1. MgZnTe2 (space group I-42d), (110) slab, t_film = 6.7 Å: DFT (PBEsol) electron affinity (EA) 3.65 eV
2. MgYPt4Al2 (space group R-3m), (11-20) slab, t_film = 6.4 Å: DFT (r2SCAN) specific surface energy 1.45 J m-2
3. FeNi6 (space group R-3), (11-20) surface, 9.8 Å film: DFT (r2SCAN) work function φ 4.54 eV
4. Ti2WCo3AlGe2 (space group Pm): PET-OMat-S (machine-learned potential) V/N 13.7 Å³ per atom